vacancy-compensated Lu-doped Pca2₁ HfO₂, Lu on 6.25% of cation sites and vacancies on 1.56% of O sites, (111) thin film under -2% biaxial strain, one quasirandom Hf₃₀Lu₂O₆₃ supercell by GGA-PBEsol (remark: not checked against measurements) → computed E_gap (counting any defect levels) 3.35 eV
gaseous InH3(AsH3)⁻, doublet, rearranged, anion of: (arsine)trihydridoindium by ωB97X-D3(BJ) → ZPVE 0.999 eV, highest harmonic vibrational frequency 2240 1/cm
zinc-blende ZnSe (space group F-43m), Pb on Zn's site, charge 0, atom: Se with 3 Zn at 2.43 Å and 1 Pb at 2.85 Å, 2.9 Å from the defect by PBEsol ΔSCF on r2SCAN geometries (remark: such values missed their lab check, which had only other elements) → Se 3d core-electron binding energy shift (ΔCEBE) relative to the pristine lattice -0.38 eV
gaseous Rh(acac)(C4H6), name: (acetylacetonato)(butadiene)rhodium by binary-encounter-Bethe (BEB) theory on G0W0 levels//ωB97X-D3(BJ) (remark: not checked against measurements) → maximum total electron ionization cross section σ_max 34.5 Å², electron energy E_max at peak ionization cross section 76 eV
decomposition of Si₃H₈* to SiH₃SiH₂SiH₂* + H* over silicon-terminated tetragonal MoSi₂(112) with preadsorbed bromine (6.5 atoms/nm²), 1.24 nm² surface supercell by optB88-vdW//rev-vdW-DF2 (remark: not checked against measurements; the surface itself rearranges; the layer rearranges into a higher form than its reference, and a lower one may exist; the layer has a lower arrangement that the search missed) → ΔrE for separately adsorbed species 0.07 eV
vacancy-compensated Ba-doped Pca2₁ Hf₀.₅Zr₀.₅O₂, Ba on 3.12% of cation sites and vacancies on 1.56% of O sites, (111) epitaxial film, biaxial strain of +3%, alloy modelled by one Zr₁₆Hf₁₅BaO₆₃ SQS, spatially uniform switching where the spacer layers turn polar and the polar layers turn into spacers by r²SCAN (remark: the same calculation in r2SCAN+rVV10 missed its lab check; real films switch at far lower fields) → intrinsic coercive field for forward switching, from the steepest slope of the energy path 6.5 MV/cm, theoretical intrinsic coercivity from the steepest slope of the polarization-reversal path, backward 6.9 MV/cm
YAG (Y₃Al₅O₁₂), cadmium at the aluminum position, substitutional 16a site bonded to 6 O, mean bond length at the site 1.92 Å, atoms exchanged with the pure elemental phases by HSE (remark: a lower state may be missing; not checked against measurements) → defect formation enthalpy with the Fermi energy at midgap 6.38 eV, defect charge state q (EF at midgap) -1 e, formation energy E_f of the defect with charge +1 for a Fermi level at the top of the valence band 7.59 eV, formation energy E_f of the defect with charge 0 for a Fermi level at the top of the valence band 8.41 eV, formation energy E_f of the defect with charge -1 for a Fermi level at the top of the valence band 9.53 eV
SiH₃/CoSi₂(111) (Si termination, CH₃ precoverage 5.4 nm⁻²), 1.12 nm² surface supercell by RPBE//rev-vdW-DF2 (remark: the same calculation in rev-vdW-DF2 missed its lab check on clean surfaces; the surface itself rearranges) → formation energy ΔEf with respect to gaseous SiH₄ and H₂ -0.18 eV, weakening of adsorption relative to the clean surface (positive if weaker) 0.28 eV
amorphous In-Ga-Zn-O (In:Ga:Zn = 2:1:3), Zn atom (bonded to 4 O at 1.88 to 2.11 Å), non-defective cell, melt-quench realization 4 by LAK on r2SCAN geometries (remark: such values missed their lab check; a learned potential made the glass) → nuclear quadrupole coupling constant C_Q of ⁶⁷Zn -28.2 MHz
amorphous ternary oxide containing indium and zinc in a mole ratio of 2 to 1, Zn atom (bonded to 4 O; 3.69 Å from the defect) at an O vacancy holding one H (charge -1; as H on metal; the missing O was bonded to 3 In; nearest metals In at 1.8 Å, In at 2.0 Å, In at 3.0 Å, In at 3.5 Å and Zn at 3.5 Å) by LAK on r2SCAN geometries (remark: such values missed their lab check; a learned potential made the glass; it may ionize in a larger cell; metals trap two of the electrons, and in HSE06 such forms are almost never as stable as charge +1; includes a lasting rearrangement of the glass) → nuclear quadrupole coupling constant C_Q of ⁶⁷Zn -29.5 MHz
hydroxylated wz-ZnO(0001) (5.6 μ-OH nm⁻²), surface Zn atom (bonded to 3 O, and to O of the adsorbate; 1.3 Å below the adsorbate-free surface's top heavy atom) beside the adsorbed product of the step O-H* + Sn(OMe)4 → O-Sn(OMe)3* + MeOH, surface coverage 0.92 nm⁻² by HSE06 ΔSCF on r2SCAN+rVV10 geometries (remark: its lab check passed, but had no case like this; the slab has an unscreened polarization field; the slab's own field lowers the top's lines by roughly 0.2 eV against the substrate's; the product may have lower forms) → EB(Zn 2p3/2) − EB(substrate Zn 2p3/2) 0.38 eV
zinc blende AlN with B on 8.33% of the cation sites and La on 8.33% of the cation sites, stress-free, one quasi-random Al40B4La4N48 cell by GGA-PBEsol (remark: not checked against measurements) → unit-cell parameter a 4.422 Å
H₂O* + I* → HI* + OH* on Al/Cu-terminated η2-CuAl(001) (b < c < a setting) by optB88-vdW//rev-vdW-DF2 (remark: not checked against measurements) → ΔrE for separately adsorbed species 0.78 eV
intermediate of the gas-phase reaction CoCp(CO)2 + Si(OCH3)(OSiH3)3 → Co(CH3O)(CO)2 + Si(OSiH3)3(cyclo[CHCHCHCHCH]), singlet, with both the old and the new bonds; second reactant: a molecular model of a methoxy group; surface modeled: silica by ωB97X-D3(BJ) → d(Co–C) for the bond broken by the reaction 2.04 Å, Co-C Mayer bond order (bond broken by the reaction) 2.43, d(Si–O) for the bond broken by the reaction 1.90 Å, Si-O Mayer bond order (bond broken by the reaction) 0.56, Co-O internuclear distance for the bond formed in going from reactants to products 2.00 Å, MBO of the Co–O bond that forms in the reaction 0.36
α-cristobalite SiO2(101) with 4.9 single silanols per nm², those unreacted O-H bonds that were held in place (5 per cell) around the step O-HfBr3* + H2S → O-HfBr2(SH)* + HBr (earlier: HfBr4 binds at O-H and loses Br as HBr), 1.6 nm² cell by finite-field PBEsol (remark: not checked against measurements; each bond is taken as a local mode) → sum of the infrared intensities of their stretching vibrations before the step, for light polarized along the surface normal 198 km/mol
amorphous In-Ga-Zn-O (In:Ga:Zn = 2:1:1), O atom (bonded to 2 In and 2 Zn; 3.71 Å from the defect) at two interstitial H from a split H2 (charge 0; as one H on metal and a hydroxyl; the metals nearest to either H are In at 1.7 Å, Zn at 2.5 Å, Ga at 2.6 Å, In at 2.6 Å and Ga at 3.0 Å) by HSE06 on r2SCAN geometries (remark: such values missed their lab check; a learned potential made the glass; the structure isn't a minimum in HSE06; the sign means little, as η is near 1) → ¹⁷O QCC (C_Q) 3.66 MHz
hydroxylated monoclinic HfO2(001), with 7.6 bridging OH per nm², then modified (added HCl: 5.7 per nm²), recoil ejection of H2O from the surface, T = 0 K, supercell area 1.06 nm², outward normal recoil of the whole H₂O species, with its O atom 1.14 Å deeper than the topmost atom and 1 O–Hf bond to the surface by r2SCAN molecular dynamics (remark: not checked against measurements; may be off, as the trajectory didn't conserve energy well) → estimated outward kinetic energy of the ejected H₂O after a recoil of 1.915 eV 0.01 eV
w-AlN, complex of a nitrogen vacancy defect and hafnium at the aluminum position, net spin moment: 0 μB for charge +2, 1 μB for charge +1 by DD-r2SCAN (remark: the pair isn't bound at some charges) → mass-weighted structural difference ΔQ = (Σ mi ΔR_i²)^½ between charge states +2 and +1 1.56 amu^½ Å, largest atomic displacement between the +2 and +1 charge states 0.13 Å
ordered In₀.₂₅Al₀.₇₅P (space group #215), hafnium at the aluminum position, ordered phase of the alloy by DD-RSH-CAM (remark: this method missed its lab check on levels) → ZPL (h⁺ capture at q = 0) 2.02 eV, lattice relaxation energy for hole capture by the 0 charge state 0.13 eV, vertical emission energy for radiative hole capture by the 0 state 1.88 eV, 300 K emission peak width (FWHM) for capture of a VBM hole by the 0 charge state 0.20 eV
diamond cubic Si (space group Fd-3m), Se on Si's site next to Se on Si's site, charge +1, spin 1/2, about D3d symmetry, nucleus: Si with 4 Si at 2.35 to 2.37 Å, 3.74 Å from the atom with the most spin, mean of 12 alike by DD-PBE0 on HSE06 geometries (remark: probably depends on the cell's size; sensitive to the k-mesh) → net unpaired spin inside the atomic Voronoi polyhedron 0.008 electrons
interstitial H near the interface of amorphous Al2O3 on amorphous SiO2, 4.7 Å into the amorphous SiO2 from interface 1, bonded to 1 O at charge +1, bonded to 1 Si at charge -1 by TASK (remark: one site in one model; includes a wider rearrangement of the stack; the H stays a proton, with its electrons on the stack's own atoms; not converged with the cell's size; the same calculation in HSE06 missed its lab check) → effective correlation energy U_eff at charge state 0 -0.80 eV
ZB GaAs, complex of a gallium vacancy defect and tellurium at the arsenic position, charge 0, spin 1, about C3v symmetry, nucleus: Ga with 4 As at 2.44 to 2.47 Å, 2.44 Å from the atom with the most spin, mean of 3 alike by DD-PBE0 on HSE06 geometries (remark: the ground state is unsure; probably depends on the cell's size) → net unpaired spin inside the atomic Voronoi polyhedron 0.009 electrons
gallium phosphide (GaP) (space group #216), Si on P's site at the P core of the perfect 60° dislocation, Burgers vector 1/2⟨110⟩, line along ⟨110⟩, glide plane (111), core structure: glide set, with a 5/7 ring and a single period, one defect per 15.4 Å of line by HSE06 on r2SCAN geometries (remark: the same calculation in r2SCAN missed its lab check in Si; includes the potential of a charged line, which depends on the cell) → defect–dislocation binding energy at midgap EF, q = +1 at the core and q = -1 in the bulk, positive for attraction 1.07 eV, defect–dislocation interaction energy at defect charge q = -1, with attraction counted as positive 0.35 eV
interfacial S in the Mo(110)/N-TaN(0001) coincidence interface (N-terminated TaN, WC structure type), substituting at the Mo site of greatest compression, areal density one solute per 1.05 nm², 15:14 cell matching, rotation angle 0.4°, TaN in-plane strains of 1.4% and -0.7% by r²SCAN (remark: not checked against measurements; an idealized interface, with no sites tried inside the TaN; the solute relaxes over 1 Å off that site) → energy of the segregated solute minus that of the solute on a substitutional site in bulk Mo -0.24 eV